First-principles data

Task: estimate the ωB97X-D3(BJ) result for gaseous PtCl2(cod)⁺ (doublet, cation of: dichloro(1,5-cyclooctadiene)platinum).
Answer: zero-point vibrational energy 5.135 eV

Q: What does ωB97X-D3(BJ) give for gaseous Cr(C2H4)(CO)5⁺ (doublet, cation of: pentacarbonyl(ethylene)chromium)?
A: The zero-point vibrational energy is 2.621 eV.

Q: What does ωB97X-D3(BJ) give for gaseous Sn(allyl)Cl3⁺ (doublet, cation of: (allyl)trichlorotin)?
A: The zero-point vibrational energy is 2.005 eV.

Q: What does ωB97X-D3(BJ) give for gaseous ZrH(vinyl)3⁺ (doublet, rearranged, cation of: hydridotrivinylzirconium)?
A: The zero-point vibrational energy is 3.658 eV.